- gaseous PdOCl, name: chlorooxopalladium: G0W0@ωB97X-D3(BJ)//ωB97X-D3(BJ) (remark: not checked against measurements) ionisation energy of occupied level 1, counted from the highest, degenerate levels grouped 10.9 eV, ionisation energy of occupied level 2, counted from the highest, degenerate levels grouped 11.0 eV, ionisation energy of occupied level 3, counted from the highest, degenerate levels grouped 11.1 eV, ionisation energy of occupied level 4, counted from the highest, degenerate levels grouped 11.9 eV, ionisation energy of occupied level 5, counted from the highest, degenerate levels grouped 12.2 eV, ionisation energy of occupied level 6, counted from the highest, degenerate levels grouped 12.7 eV
- gaseous GeEtCl, name: chloro(ethyl)germanium: G0W0@ωB97X-D3(BJ)//ωB97X-D3(BJ) ionisation energy of occupied level 1, counted from the highest, degenerate levels grouped 9.0 eV, ionisation energy of occupied level 2, counted from the highest, degenerate levels grouped 11.5 eV, ionisation energy of occupied level 3, counted from the highest, degenerate levels grouped 11.9 eV, ionisation energy of occupied level 4, counted from the highest, degenerate levels grouped 13.0 eV, ionisation energy of occupied level 5, counted from the highest, degenerate levels grouped 13.5 eV, ionisation energy of occupied level 6, counted from the highest, degenerate levels grouped 14.7 eV